DFT results

Within PBE, Cu6MgO4 (space group P63mc) is found to have a density of 6.109 g/cm³, an average nearest-neighbor distance ⟨d_NN⟩ of 1.997 Å, a unit-cell edge length a of 7.031 Å, a unit-cell parameter c of 5.962 Å and a mean first-shell distance ⟨R⟩ for the Cu site of 2.131 Å.
rock-salt scandium monobismuthide was studied in PET-OMAD-S (machine-learned potential), where its volume per atom equals 26.1 A^3/atom.
W4Se7S (space group Cm) was studied in PBE, where its hole conductivity effective mass (directional harmonic mean) equals 0.811 m0.
In3Sb2As (space group P3m1) was studied in PBE (remark: doubtful), where its theoretical Vickers hardness (H_v, empirical model) equals 2.994 GPa.